Computed values

Ir [P63/mmc], (0001) surface, 6.6 Å film by HISS (remark: doubtful: it includes the strain energy of another functional's geometry) => γ_surf 3.13 J/m2
MgAgInSe3 [Cm], (010) surface, 4.2 Å film by DFT-HSE06 => average nearest-neighbor distance ⟨dNN⟩ 2.524 Å, slab thickness between the outermost nuclei 2.950 Å, minimum interatomic distance 2.510 Å